Calculated properties

Ag2TiF6 (P-31m)
functional: DFT-LDA
computed largest spacing between adjacent energy levels near the Fermi level: 2.251 eV
computed gap between the highest occupied and lowest unoccupied levels: 2.251 eV